DFT results

NaBaCeSbO6 in F-43m, -1.5% uniaxial strain along [111]; DFT-PBEsol (remark: doubtful); directionally averaged hole effective mass (harmonic mean) 1.858 m_0